crystal & space group & system & theory & result \\
\hline
platinum diselenide & - & Ga at the Pt position (Ga$_\text{Pt}$) in a sheet, 1/12 substitution & DFT-r2SCAN & work function 5.95 eV \\
AcAuAsH & P3m1 & neutral vacant Ac site (Va$_\text{Ac}$), pure-element reservoirs, 32-atom supercell & SevenNet-0 (machine-learned potential) & formation energy 3.82 eV \\
Ta$_{4}$InC$_{2}$P & P$\bar{6}$m2 & - & DFT-r2SCAN & density of states within about 0.4 eV of the Fermi level 0.357 states/eV per atom \\
AgMnBr₃ & #12 & (010)-oriented surface, film thickness 12.2 Å & DFT-HSE06 & electron affinity 3.68 eV \\